InNiO3 in #62, (001)-oriented surface, 10.2 Å slab; PBEsol (remark: doubtful); surface energy γ: 1.33 J/m^2
La2N2Pt in #139, (110)-oriented surface, 10.5 Å slab; TASK; valence band maximum below the vacuum level: 2.13 eV
GeMgO6Sc2 in #146, neutral native O interstitial (O_i), supercell of 40 atoms; HSE06; computed width of the largest electronic gap close to EF: 6.080 eV; computed energy separation between the highest filled and lowest empty states: 6.080 eV
Ga-III in I4/mmm, (110) surface, 6.0 Å film; LDA (remark: doubtful); electronic DOS in a window of about ±0.2 eV centered on the Fermi energy: 0.445 states/eV per atom
AlBSb2 in #122; LAK (remark: doubtful: it includes the strain energy of another functional's geometry); formation energy: 0.33 eV per atom
Al2AsSb in R-3m, (010) surface, 9.5 Å film; optB88-vdW; computed Eg: 0.00 eV
HfMo8Nb2 in #12, (100)-oriented surface, 7.8 Å slab; r2SCAN+rVV10+SOC; electronic DOS in a window of about ±0.2 eV centered on the Fermi energy: 0.920 states/eV per atom
HfPt3Se5Te3 in #156, neutral vacant Pt site (Va_Pt) (site 3 of 3), pure-element reservoirs, 36-atom supercell; rVV10; defect formation enthalpy ΔHf: 2.22 eV
AlNiPdRh in #216, (110)-oriented surface, 6.3 Å slab; HSE12s (remark: doubtful); workfunction: 4.50 eV
AgSScSe2Sr in #63, neutral Li at an interstitial site (Li_i), pure-element reservoirs, 36-atom supercell; r2SCAN+D3(BJ); defect formation enthalpy ΔHf: -0.05 eV
H3LiO2 in #12, neutral vacant H site (Va_H) (site 2 of 2), supercell of 48 atoms; rVV10; net magnetic moment of the simulation cell (spin only): 1 μ_B
Al3Co4Ni in #160, (11-20)-oriented surface, 3.9 Å slab; PET-OMat-S (machine-learned potential); surface energy γ: 1.78 J/m^2
S3Sr2Y in #164, neutral vacant S site (Va_S) (next to 6 Sr), pure-element reservoirs, 24-atom supercell; r2SCAN+SOC (remark: doubtful: it includes the strain energy of another functional's geometry); defect formation enthalpy ΔHf: 5.27 eV
AsPtSb in #14; HSE06; computed Eg: 0.00 eV
AlCuRhSc in #216, Pd substituting for Rh (Pd_Rh), 1 of 8 replaced; LDA; electronic DOS in a window of about ±0.4 eV centered on the Fermi energy: 0.544 states/eV per atom
AlMg2Zn2 in #127, (100)-oriented surface, 6.6 Å slab; r2SCAN (remark: doubtful); electronic DOS in a window of about ±0.2 eV centered on the Fermi energy: 0.393 states/eV per atom